According to DFT-PBEsol, LaYCuZn (space group F-43m) (on the lattice of LaYAgZn) has a density of states within about 0.2 eV of the Fermi level of 1.008 states/eV per atom, a mean Fermi velocity of 3.118 10⁵ m/s, a Drude plasma energy (mean over directions) of 3.772 eV and a resistivity times mean free path, ρλ (mean over directions) of 14.91 10⁻¹⁶ Ω m².
At the SCAN+rVV10 level, MoB3 (space group R-3m) (+1.6% biaxial strain in the (0001) plane) shows a density of states within about 0.2 eV of the Fermi level of 0.107 states/eV per atom, an energy relative to the unstrained cell of 8.687 meV/atom and a mean in-plane stress, positive in tension of 9.484 GPa.
At the LDA (VWN) level, CuIr2 (space group P-3m1) shows a density of states within about 0.2 eV of the Fermi level of 0.744 states/eV per atom and a mean Fermi velocity of 5.540 10⁵ m/s.
At the DFT-r2SCAN level, TaC (space group Cmcm) (on the lattice of TaB) shows a density of states within about 0.2 eV of the Fermi level of 0.478 states/eV per atom and a mean Fermi velocity of 6.575 10⁵ m/s.